DFT results

We ran r2SCAN+rVV10 on Nb2IrTe6 (#12) and found that its permittivity at 633 nm (ε1) is 5.8 and its permittivity at 633 nm (ε2) is 8.0.

When Sc3RuRh2Ga3 (P-62m) is calculated with r2SCAN meta-GGA, the permittivity at 633 nm (ε1) is 5.0 and the permittivity at 633 nm (ε2) is 14.